Formula	Case	Method	Shortest bond from adsorbate Y to surface O [Å]	Largest change in Y-C bond length on adsorption [Å]
Y(MeCp)3 adsorbed on α-cristobalite SiO2(101) with 4.9 single silanols per nm²	coverage 0.61 per nm², intact	r²SCAN+rVV10	2.47	0.080